ZrNbP [Pnma]
functional: DFT-r2SCAN
interband part of Im ε(ω) at a photon energy of 3 eV: 14
interband part of Im ε(ω) at a photon energy of 5 eV: 12

Ba4LaS5 [I4/m, no. 87]
functional: r²SCAN+rVV10
interband part of Im ε(ω) at a photon energy of 3 eV: 0.06
interband part of Im ε(ω) at a photon energy of 5 eV: 4.3

MgTiZn2 [P4/mmm, no. 123]
functional: DFT-r2SCAN
interband part of Im ε(ω) at a photon energy of 0.5 eV: 24
interband part of Im ε(ω) at a photon energy of 0.75 eV: 26
interband part of Im ε(ω) at a photon energy of 1 eV: 32
interband part of Im ε(ω) at a photon energy of 1.25 eV: 30
interband part of Im ε(ω) at a photon energy of 1.5 eV: 20
interband part of Im ε(ω) at a photon energy of 2 eV: 21

Y2NiPt4Si3 [P-4m2]
functional: DFT-r2SCAN
interband part of Im ε(ω) at a photon energy of 0.5 eV: 58
interband part of Im ε(ω) at a photon energy of 0.75 eV: 40
interband part of Im ε(ω) at a photon energy of 1 eV: 26
interband part of Im ε(ω) at a photon energy of 1.25 eV: 23
interband part of Im ε(ω) at a photon energy of 1.5 eV: 21
interband part of Im ε(ω) at a photon energy of 2 eV: 15